Calculated properties

Task: estimate the DFT-r2SCAN result for In5Rh2La in Immm.
Answer: CIELAB lightness L* 76, CIELAB a* 3, CIE b* 1 and chroma C* 3

Task: estimate the DFT-r2SCAN result for Ga3Fe7 in C2/m.
Answer: fractional change in magnetic moment per fractional change in volume 0.71 and bulk modulus under hydrostatic loading 150 GPa